Formula  Symmetry  Theory  Result
trigonal Al2Ti6N  P-3m1  DFT-r2SCAN  nearest neighbours (Ti–N) 2.07 Å; nearest neighbours (Ti–Al) 2.87 Å
rhombohedral MnCd3Cl8  R-3m  r²SCAN+U+rVV10  nearest neighbours (Mn–Cl) 2.56 Å; nearest neighbours (Cd–Cl) 2.62 Å
IrI2Cl  C2/m  r²SCAN+rVV10  nearest neighbours (Ir–Cl) 2.41 Å; nearest neighbours (Ir–I) 2.63 Å
Hf4ZrC4  I4/m  DFT-r2SCAN  nearest neighbours (Hf–C) 2.22 Å; nearest neighbours (Zr–C) 2.33 Å
tetragonal Zn5AgCo2Mg2  P4/mbm  DFT-r2SCAN  nearest neighbours (Co–Zn) 2.38 Å; nearest neighbours (Mg–Co) 2.58 Å; nearest neighbours (Ag–Zn) 2.78 Å
orthorhombic Pt2Te  Cmcm  r²SCAN+rVV10  nearest neighbours (Pt–Te) 2.59 Å
monoclinic PdBa4As  P2/m  r²SCAN+rVV10  nearest neighbours (Ba–Pd) 3.17 Å; nearest neighbours (Ba–As) 3.20 Å
triclinic Ca(H2PO4)2·H2O  P-1  r²SCAN+rVV10  nearest neighbours (H–O) 0.98 Å; nearest neighbours (P–O) 1.50 Å; nearest neighbours (Ca–O) 2.30 Å
orthorhombic Al4CO4  Cmc21  DFT-r2SCAN  nearest neighbours (Al–O) 1.75 Å; nearest neighbours (Al–C) 1.90 Å
NbS  P-6m2  DFT-r2SCAN  nearest neighbours (Nb–S) 2.52 Å
orthorhombic PdBi3O7  C2221  DFT-r2SCAN  nearest neighbours (Pd–O) 2.00 Å; nearest neighbours (Bi–O) 2.23 Å
cubic ordered Mg0.25Cd0.75Se  P-43m  r²SCAN+rVV10  nearest neighbours (Mg–Se) 2.57 Å; nearest neighbours (Cd–Se) 2.64 Å
monoclinic TiHf2Te6  C2/m  r²SCAN+rVV10  nearest neighbours (Ti–Te) 2.80 Å; nearest neighbours (Hf–Te) 2.85 Å
FeO  C2/c  r²SCAN+U  nearest neighbours (Fe–O) 2.05 Å
monoclinic GdLa15O24  C2  DFT-r2SCAN  nearest neighbours (Gd–O) 2.32 Å; nearest neighbours (La–O) 2.40 Å
AgIn2PSe2  I-4m2  r²SCAN+rVV10  nearest neighbours (In–P) 2.55 Å; nearest neighbours (In–Se) 2.61 Å; nearest neighbours (Ag–Se) 2.63 Å
2H-WTe2  -  r²SCAN+rVV10  nearest neighbours (W–Te) 2.72 Å
monoclinic ULiBr4  C2/m  r²SCAN+rVV10  nearest neighbours (Li–Br) 2.80 Å; nearest neighbours (U–Br) 2.85 Å
SrZnAsI  R-3m  r²SCAN+rVV10  nearest neighbours (Zn–As) 2.56 Å; nearest neighbours (Sr–As) 3.15 Å; nearest neighbours (Sr–I) 3.21 Å
hexagonal MoMnN2  P63/mmc  DFT-r2SCAN  nearest neighbours (Mo–N) 2.12 Å; nearest neighbours (Mn–N) 2.20 Å
olivine-type Mg2SiS4  -  DFT-r2SCAN  nearest neighbours (Si–S) 2.11 Å; nearest neighbours (Mg–S) 2.56 Å
MnV5O12  C2  DFT-r2SCAN  nearest neighbours (V–O) 1.65 Å; nearest neighbours (Mn–O) 2.03 Å
tetragonal Ag5LaLi4  P4/mmm  DFT-r2SCAN  nearest neighbours (Li–Ag) 2.74 Å; nearest neighbours (La–Ag) 3.29 Å
trigonal Ta3TeI3Br4  P3m1  r²SCAN+rVV10  nearest neighbours (Ta–Br) 2.57 Å; nearest neighbours (Ta–Te) 2.70 Å; nearest neighbours (Ta–I) 2.86 Å
BaSiO3  P212121  DFT-r2SCAN  nearest neighbours (Si–O) 1.60 Å; nearest neighbours (Ba–O) 2.63 Å
orthorhombic CoEr6Te2  Amm2  r²SCAN+rVV10  nearest neighbours (Er–Co) 2.68 Å; nearest neighbours (Er–Te) 3.16 Å
triclinic Mo5O14  P-1  r²SCAN+U  nearest neighbours (Mo–O) 1.74 Å
hexagonal Cu9Mn3La2P7  P-6  DFT-r2SCAN  nearest neighbours (Cu–P) 2.32 Å; nearest neighbours (Mn–P) 2.47 Å; nearest neighbours (La–P) 3.00 Å
monoclinic HfTe2S6  C2/m  r²SCAN+rVV10  nearest neighbours (Hf–S) 2.54 Å; nearest neighbours (Te–S) 2.61 Å
monoclinic TaZrS4  C2/m  r²SCAN+rVV10  nearest neighbours (Ta–S) 2.46 Å; nearest neighbours (Zr–S) 2.55 Å
B20 CoSi  P213  DFT-r2SCAN  nearest neighbours (Co–Si) 2.29 Å
ThICl3  C2/m  r²SCAN+rVV10  nearest neighbours (Th–Cl) 2.54 Å; nearest neighbours (Th–I) 3.30 Å